Computed values

formula; symmetry; system; functional; remark; result; lab value
chalcopyrite-type CuPN2; -; -; DFT (r2SCAN); -; atomic volume 9.6 A^3/atom; -
Cu6P2S; I4/mmm; -; DFT (r2SCAN); -; "density 6.38 g/cc; decomposition energy (negative if stable) 27 meV per atom; atomisation energy per atom 3.81 eV atom⁻¹; density of states at the Fermi level 0.35 per eV per atom"; -
K2SnTe5; I4/mcm; -; r2SCAN+rVV10; -; calculated Kane energy at the minimum direct band gap 0.00 eV; -
gold(I) chloride (AuCl); I4_1/amd; -; DFT (r2SCAN); -; "ion-clamped dielectric constant passed to AMSET 5.0; deformation potential constant E1 for electrons 2.4 eV; ZT at optimal n-type doping (T = 300 K, assumed κL) 0.22; electron mobility μe at 300 K along the second-highest-mobility axis (AMSET) 545 cm²/(V s); ratio of POP to total scattering rate for electrons in the pristine crystal at T = 300 K 92 %; AMSET n-type conductivity at 300 K for n = 10¹⁹ cm⁻³ 365 S/cm"; -
NaVWO6; R3; -; r2SCAN+rVV10; -; "density 5.54 g/cc; atomisation energy per atom 5.90 eV atom⁻¹"; -
PbLaAgCl6; P3; -; r2SCAN+rVV10; without LO-TO splitting; highest Γ-point phonon frequency 242 1/cm; -
NaCl-type tin antimonide; -; -; isotropic Eliashberg theory in PBEsol; -; isotropic Eliashberg Tc 1.6 K; SnSb (phase not stated): superconducting temperature 1.42 K
Y2MgTe4; P2/m; -; r2SCAN+rVV10; -; formation energy per atom -1.45 eV atom⁻¹; -
SrMg4Sb2Te2; R-3m; -; r2SCAN+rVV10; -; "hole effective mass in the heaviest direction 2.14 m₀; m*_DOS,h 2.25 m₀; vertical energy spacing from the valence band edge to the next band below 0.00 eV; minimum splitting between the top two valence bands near the VBM 0.00 eV"; -
YTiGeH; I4/mmm; -; DFT (r2SCAN); -; formation energy per atom -0.81 eV atom⁻¹; -
Y3InC; Pm-3m; -; r2SCAN+rVV10; -; "plasmonic quality factor −ε1/ε2 at 633 nm 0.00; reflectivity R(λ = 633 nm) 45 %; visible light transmittance of a film 10 nm thick 28 %; polarization-dependent reflectance difference (633 nm) 0 points; avg. imaginary dielectric constant from band-to-band transitions (800–2500 nm) 16.3; spectrally averaged (700–1350 nm) volume-normalised absorption of a small nanosphere in water 4.5 μm² per μm³"; -
AgSbP2Se6; P21; -; DFT (r2SCAN); -; static εr 16.4; -
PrTbO2Te; P4/mmm; -; DFT (r2SCAN); -; "density 7.40 g/cc; decomposition energy (negative if stable) 14 meV per atom"; -
P2O3S2; R3; gap: G0W0; the Bethe-Salpeter equation (on r2SCAN's bands, from G0W0's gap); -; calculated first bright exciton energy (based on the G0W0 gap) 5.69 eV; -
cesium metaborate (CsBO2); R-3c; -; hybrid DFT (HSE06); -; calculated band gap 5.63 eV; -
Na4TlSe; Cmcm; -; DFT (PBE); -; atomic volume 28.2 A^3/atom; -